r2SCAN+U run on K3Na3Ni4O8 [P1] finished: volume = 15.1 Å³/atom